Calculated properties

| compound | symmetry | theory | G0W0 quasiparticle lifetime of electrons 2 eV above the Fermi level [fs] | electron λ_inel (2 eV, G₀W₀) [nm] | electron λ_inel (5 eV, G₀W₀) [nm] | hot-hole lifetime at 2 eV (G0W0) [fs] | hole IMFP at 2 eV (G0W0) [nm] |
|---|---|---|---|---|---|---|---|
| Tl2PbBi2 | I4mm | G0W0 from r2SCAN | 8.2 | 8.0 | 1.6 | 7.1 | 6.0 |